DFT (r2SCAN) gives the (20-1) surface of Bi2(SO4)3 (space group C2/c) an ionization energy of 8.23 eV.

G0W0 from r²SCAN gives Ag2 Li3 (space group P4/mmm) an excited-electron lifetime at 2 eV from one-shot GW of 4.5 fs, an electron inelastic mean free path λ at 2 eV in the G0W0 approximation of 5.0 nm, an electron inelastic mean free path λ at 5 eV in the G0W0 approximation of 1.05 nm, a hot-hole lifetime at 2 eV (G0W0) of 4.3 fs and an inelastic scattering length of holes at 2 eV in the G0W0 approximation of 4.1 nm.

a fit to the RPA's screening (on r²SCAN's bands) gives RbPbI$_{3}$ (rubidium triiodoplumbate) (space group Pnma) an inverse screening length μ of 1.13 Å⁻¹.

DFT-PBEsol predicts that Ni1 Sn2 (space group Fm$\bar{3}$m) has a bulk modulus B of 96 GPa.

DFT (r2SCAN) predicts that Al1 Hf4 In5 (space group P4/m) has an E$_{f}$ of -0.27 eV per atom.

DFT (r2SCAN) gives La1 Ni2 Sn2 (space group I4/mmm) an E$_{f}$ of -0.53 eV per atom.

DFT (r2SCAN) predicts that Ge1 Pt5 (space group C2/m) has a volume of 15.4 Å³/atom.

DFT (r2SCAN) gives SrNiAl4 (space group Cmcm) an E$_{f}$ of -0.36 eV per atom.